r²SCAN run on Nb7Ru (I4/mmm, No. 139), V_Nb^0 (site 3 of 3), 32 atoms per supercell finished: largest displacement magnitude among host-lattice atoms = 0.178 Å